DFT results

## titania(B)
HSE06 results
theoretical bandgap energy: 4.38 eV
observed: band gap = 3.0 eV (TiO2 (B), n-type)

## KHgSbBr6 (space group P312, trigonal)
r2SCAN+rVV10 results
theoretical bandgap energy: 2.19 eV

## KPb2LaBr8 (space group P2/m, monoclinic)
r2SCAN+rVV10 results
theoretical bandgap energy: 3.40 eV

## CaMg2Au (space group Cmcm)
r²SCAN results
theoretical bandgap energy: 0.00 eV

## Ge3SbTe6 (space group P21/m)
r2SCAN+rVV10 results
theoretical bandgap energy: 0.00 eV

## Mg3GeTe4 (space group I-42m, tetragonal)
HSE06 results
theoretical bandgap energy: 1.54 eV

## Y3BC3 (space group Cmcm, orthorhombic)
HSE06 results
theoretical bandgap energy: 0.00 eV

## RbUI4 (space group C2/m)
HSE06 results
theoretical bandgap energy: 2.10 eV